Calculated properties

When tetragonal Ti2MnIr2NiAl2 (P-4m2, tetragonal) is calculated with vdW-DF-cx, the D(E) averaged from about 0.4 eV below to about 0.4 eV above EF is 0.481 states/eV per atom.
We ran HSE on the tetragonal Ti4VGe3(101) surface (I4/mcm, tetragonal) (slab thickness = 8.8 Å) and found that its theoretical band gap is 0.00 eV.
We ran r²SCAN on a neutral vacant lead site in monoclinic AgPbBr3 (Pm, monoclinic) (supercell size: 35 atoms) and found that its maximum site-projected spin moment is 0.157 Bohr magnetons.
When the (010) surface of Al2NP (Cm) (8.7 Å film) is calculated with r²SCAN, the valence band maximum below the vacuum level is 5.48 eV.
When the orthorhombic ZrRuIn(001) surface (Cmcm, orthorhombic) (slab thickness = 11.0 Å) is calculated with r²SCAN, the ⟨dNN⟩ is 2.650 Å, the geometric slab thickness excluding atomic radii is 9.294 Å and the minimum nearest-neighbour distance is 2.506 Å.
When a neutral vacant bismuth site in tetragonal YAuBi2 (P4/mmm, tetragonal) (relative to the pure elements, supercell of 32 atoms) is calculated with GGA-PBEsol, the formation energy E_f is 0.53 eV.
We ran SevenNet-0 (machine-learned potential) on orthorhombic Ni5Hg (Cmmm, orthorhombic) and found that its isotropic shear modulus μ (Hill approximation) is 38.61 GPa, its Hill-averaged Young's modulus is 106.7 GPa, its Voigt-Reuss-Hill Poisson ratio ν_VRH is 0.382, its longitudinal wave velocity of the polycrystalline aggregate is 4.287 km s⁻¹, its transverse acoustic velocity vT in polycrystalline form is 1.874 km s⁻¹ and its Debye temperature ΘD from the average sound velocity is 271.9 K.
We ran PET-OMat-S (machine-learned potential) on a neutral scandium-on-phosphorus antisite defect in tetragonal Sc2Rh5P2 (P4/mmm, tetragonal) (relative to the pure elements, supercell of 36 atoms) and found that its formation energy E_f is 2.27 eV.
When a neutral Ru vacancy (next to 4 Co, 4 Ru and 4 Ta) in Ta2Ru3Co3 (P4mm) (32-atom cell, from the pure elements) is calculated with HSE (remark: doubtful: it includes the strain energy of another functional's geometry), the formation energy E_f is 2.77 eV.
We ran HSE on rhombohedral SmCsSe2 (R-3m, rhombohedral) and found that its magnetization M is 1.25 Bohr magnetons per atom.
When a neutral vacant cobalt site (next to 6 Co, 1 Cu and 7 Ti) in rhombohedral Ti3Co4Cu (R-3m, rhombohedral) (supercell size: 32 atoms) is calculated with LDA, the D(E) averaged from about 0.4 eV below to about 0.4 eV above EF is 0.727 states/eV per atom.
We ran HISS on the trigonal SrYPt2P2(11-20) surface (P-3m1, trigonal) (slab thickness = 6.1 Å) (remark: doubtful: it includes the strain energy of another functional's geometry) and found that its surface energy σ is 1.39 J m-2.